First-principles data

Within r²SCAN, CsBeMnS3 in Cmcm is found to have a hole mass (along c) of 0.60 m_e, a hole mass (along a) of 1.5 m_e and a hole mass (along b) of 43 m_e. Within r2SCAN+rVV10, Np₃Ba₂S₈ in C2/m is found to have a hole mass (at 7° from a) of 6.1 m_e, a hole mass (along b) of 7.5 m_e and a hole mass (at 7° from the normal to the ab plane) of 13 m_e.